Calculated properties

Formula, Symmetry, Case, Theory, Result
Mg2La, "P63/mmc, hexagonal", "Mg-site Al (site 1 of 2), substituted fraction x = 1/24", r2SCAN, energy of substitution -0.44 eV
Ge2SnF8, "C2/m, monoclinic", -, optB88-vdW, effective mass of electrons 1.23 m₀
TiCuNiAl, "F-43m, cubic", -, HSE06, theoretical band-gap energy 0.00 eV
LaPt4CuGa2, "R-3m, rhombohedral", "Ga-site Si, substituted fraction x = 1/8", optB88-vdW, density of states within about 0.4 eV of the Fermi energy 0.384 states/eV per atom